non-crystalline InGaZnO4, O atom (neighbours Ga at 1.86 Å (which has 4 O), Zn at 1.92 Å (4 O), In at 2.15 Å (5 O), Zn at 2.38 Å (5 O)), melt-quench model no. 7, without defects, 1 eV smearing, energy calibration from the experimental ZnO peak position by r2SCAN with a full core hole (remark: such values missed their lab check; a learned potential made the glass) => O K-edge XANES onset energy at σ = 0.25 Mb 532.35 eV, O K-edge absorption centroid position in the 528–548 eV window 538.35 eV, O K-edge XANES peak energy (peak 1 of 3) 535.0 eV, energy of the 2nd of 3 peaks in the O K-edge XANES 537.3 eV, oxygen K-edge NEXAFS peak position (3rd peak out of 3) 540.9 eV